First-principles data

PBE run on Li2FeTe2 [P-4m2], +1% biaxial strain in the (001) plane, other dimensions held (remark: not the ground state) finished: mean distance to the nearest neighbour = 2.743 Å, shortest distance from Li to its first shell of neighbours = 2.718 Å, longest distance from Li to its first shell of neighbours = 2.845 Å
LDA+U run on KCrS2 [R-3m], spins ferromagnetic finished: largest spin moment on one atom = 3.024 μB; vs experiment: KCrS2 (R-3m): ordered moment 3.04 μB (for Cr, powder neutron diffraction)
PBE run on monoclinic Si₈C₇Ge [No. 6] finished: shortest distance from C to its first shell of neighbours = 1.870 Å, longest distance from C to its first shell of neighbours = 1.990 Å
r²SCAN run on tetragonal TaVC₂ [No. 123] finished: elastic Debye temperature = 708.4 K